First-principles data

* cubic Nb (Im-3m, No. 229), free-standing 0.7 nm thick (110) film, 3-atomic-layer slab, ordered F adsorption on the top side at a coverage of 6.4 × 10¹⁴ atoms/cm²: RPBE on rescaled r2SCAN geometries density of states at the Fermi energy per conductor atom 1.14 states/(eV atom)
* surface dissociation step CHCOH* + * → CCOH* + H* on Al/Ru-terminated RuAl(110): r2SCAN+rVV10//rev-vdW-DF2 (remark: the same calculation in rev-vdW-DF2 missed its lab check; the slab's lower magnetic state isn't used) activation energy from the adsorbed reactant 0.97 eV, TS energy vs. gas-phase reactant -2.77 eV
* fluorinated m-HfO$_2$(001) with 7.6 bridging F/nm², O atom (bonded to H and O, and to Hf of the surface; donating an H bond to F, donating an H bond to O; one of 2 alike) of intact adsorbed H2O2, coverage 0.95 × 10¹⁴ cm⁻²: HSE06 ΔSCF on r2SCAN+rVV10 geometries (remark: not checked against measurements; one of several forms of this termination; the surface is metastable, as it has a lower form; less sure, as electrons probably drifted into a level that the hole pulls down) O 1s XPS chemical shift vs. O bonded to both H and O in the free H$_2$O$_2$ molecule -0.41 eV
* wurtzite GaN (P63mc), Cd on Ga's site next to a vacancy of N, charge +1, spin 1/2, about Cs symmetry, nucleus: Ga with 4 N at 1.89 to 1.96 Å, 3.18 Å from the atom with the most spin: r2SCAN on HSE06 geometries (remark: this charge is never the stable one) net unpaired spin inside the atomic Voronoi polyhedron 0.000 electrons
* a-In–Ga–Zn–O with cation ratio In:Ga:Zn = 5:1:6, O atom (bonded to 1 In and 3 Zn; 3.86 Å from the defect) at an O vacancy with one H 2.7 Å away (charge -1; as H on metal; the missing O was bonded to 1 In and 3 Zn; the metals nearest to the vacant site are Zn at 1.6 Å, Zn at 1.8 Å, In at 2.0 Å, Zn at 2.2 Å and Zn at 3.1 Å): r2SCAN (remark: not checked against measurements; a learned potential made the glass; it may ionize in a larger cell; metals trap two of the electrons, and in HSE06 such forms are almost never as stable as charge +1; without the cell's charged background, about 0.2 eV higher per unit of positive charge; with the core hole its sign may differ) O 1s binding energy shift in the initial-state approximation, relative to the O mean in the pristine film -0.02 eV, initial-state oxygen 1s core-electron binding energy minus that of the same atom without the defect -0.10 eV
* Ti(0001)/w-Zn$_{0.67}$Mg$_{0.33}$O(0001)/Ti(0001) junction in short circuit, hcp titanium contacts strained to fit a film 8 cation layers thick, ordered alloy with the less common cation in zigzag chains, single polarization domain: PBEsol on r2SCAN+rVV10 geometries (remark: not checked against measurements; an electrode reconstructed; an interface reacted; a band edge is near the Fermi level in r2SCAN+rVV10, so carriers may spill into the film) out-of-plane E-field in the film (negative if depolarizing) 1.1 MV/cm
* a-In–Ga–Zn–O with cation ratio In:Ga:Zn = 3:2:1, In atom (bonded to 5 O at 2.11 to 2.21 Å), undefected host, quenched structure no. 6: r2SCAN (remark: such values missed their lab check, which had only other elements; a learned potential made the glass; the sign means little, as η is near 1) indium-115 quadrupolar coupling C_Q -145 MHz, asymmetry parameter η of the electric field gradient tensor 0.95
* gallium zinc oxide (amorphous, 5 Ga per 1 Zn), O atom (bonded to 3 Ga and 1 Zn; 2.94 Å from the defect) at interstitial H (charge +1; as a hydroxyl; nearest metals Ga at 2.4 Å, Zn at 2.5 Å, Zn at 2.5 Å, Ga at 2.6 Å and Ga at 2.8 Å): r2SCAN (remark: not checked against measurements; a learned potential made the glass; without the cell's charged background, about 0.2 eV higher per unit of positive charge; with the core hole its sign may differ) O 1s binding energy shift in the initial-state approximation, relative to the O mean in the pristine film 0.25 eV, initial-state oxygen 1s core-electron binding energy minus that of the same atom without the defect 0.20 eV
* glassy ZrSiO$_4$, one Ne atom, at one cell's bottleneck, in a ring of 2 Zr, 4 Si and 6 O atoms, centred 1.61 Å from the nearest atom of the undisturbed glass, closest contact Ne to O 2.32 Å, at the transition state: r2SCAN+rVV10 (remark: a learned potential made the glass) harmonic wavenumber ν̃ of the highest-frequency guest mode in a rigid glass matrix 360 cm⁻¹, 2nd highest harmonic normal-mode frequency of the gas species with the glass network fixed 180 cm⁻¹
* interfacial Cr at coincident Ru(0001)/3C-SiC(111) (Si-terminated), solute coverage 1 atom per 0.76 nm², 4:3 coincidence cell, 30° rotation, SiC strained 1.4% and 1.4%: RPBE (remark: the same calculation in r2SCAN missed its lab check; an idealized interface, with no sites tried inside the SiC; includes a transfer of charge that parted faces wouldn't have) Rice-Wang embrittlement energy per solute atom, signed negative for embrittlers and positive for cohesion enhancers, solute ending up on the SiC fracture surface 0.23 eV
* β-Si$_3$N$_4$(0001) with surface densities of 6.0 nm⁻² for NH$_2$ and 6.0 nm⁻² for NH, band of the bend of NH bonded to two Si (mixed with the torsion of NH2 bonded to Si; the 3rd highest in wavenumber of 3 such; one mode per cell) at the reacting site before the step N-HfCl3* + NH3 → N-HfCl2(NH2)* + HCl (earlier: HfCl4 binds at N-H and loses Cl as HCl), supercell cross-section 1.5 nm²: r2SCAN+rVV10 (remark: not checked against measurements) IR intensity per cell from the dynamic dipole normal to the surface 0.5 km/mol
* hexagonal Ti$_2$AlC (P6$_3$/mmc, No. 194), diffusion of interstitial phosphorus, along the fastest diffusion direction, in the (001) plane: RPBE + harmonic transition-state theory on rescaled r2SCAN geometries and vibrations (remark: not checked against measurements; most of the impurity would be trapped at vacancies, so a measured diffusivity would be lower) log10 of the diffusion coefficient in m²/s at 100 °C -10.6, log10 of the diffusion coefficient in m²/s at 400 °C -8.6, log10 of the diffusion coefficient in m²/s at 800 °C -7.7, apparent activation energy of the diffusion coefficient at 400 °C 0.33 eV, log₁₀[D₀/(m² s⁻¹)] at 400 °C -6.2
* strontium- and tin-codoped wurtzite GaN, with 12.5% and 12.5% of cation sites occupied, respectively, zero stress, one Ga$_{36}$Sr$_6$Sn$_6$N$_{48}$ SQS supercell, coherent switching path through the planar layered-hexagonal structure: r2SCAN+rVV10 mean anion displacement relative to the cations 1.285 angstrom, effective charge of an anion over its travel -2.99 e
* Ge(111) surface whose outermost atoms are each bonded to one terminal H, ordered monolayer of the alkyne C14H26 (Ge-H* + R-C≡CH → Ge-CH=CHR*, R = dodecyl), molecular coverage 4.81 nm⁻², 2 per periodic cell: optB88-vdW on rev-vdW-DF2 geometries (remark: this kind of calculation missed its lab check; such changes were mostly too negative) work function change upon coating (vacuum level shift, no band bending) -1.10 eV
* ordered Hf$_{0.5}$Zr$_{0.5}$O$_2$ (Pc, No. 7), nitrogen–tungsten complex (N$_{\mathrm{O}}$–W$_{\mathrm{Hf}}$), polar orthorhombic phase, Hf and Zr in alternate (001) planes, charge 0, spin 1/2, on the O site with 2 Hf and 1 Zr at a mean 2.11 Å, about C1 symmetry, nucleus: O with 1 Hf at 2.02 Å and 2 Zr at 2.03 to 2.14 Å, 2.77 Å from the atom with the most spin: r2SCAN on HSE06 geometries (remark: in a test radical the isotropic part was over 25% off the all-electron value) isotropic hyperfine interaction with the oxygen-17 nucleus -22.5 MHz, ¹⁷O anisotropic hfi parameter (A∥ − a)/2 -2.43 MHz
* α-cristobalite SiO2(101) with 4.9 Si-H per nm², O atom (in HO2; bonded to O, and to Si of the surface) of reacted O3 (split into OH (with H from the slab, on Si) and HO2 (with H from the slab, on Si)), coverage 0.61 per nm²: HSE06 ΔSCF on r2SCAN+rVV10 geometries (remark: not checked against measurements; other products may be lower; less sure, as electrons probably drifted into a level that the hole pulls down) ΔBE(O 1s) vs. O bonded to O in O$_3$(g) -2.89 eV